Q: What does r²SCAN+rVV10 give for the LaOCl (001)/WC (10-10) interface (remark: this method missed its lab check)?
A: The film's static dielectric constant along the surface normal is 10.5.

Task: estimate the r²SCAN+rVV10 result for P4/nmm BiOCl(001) on P-6m2 WC(10-10) (remark: this method missed its lab check).
Answer: film's static dielectric constant along the surface normal 11.8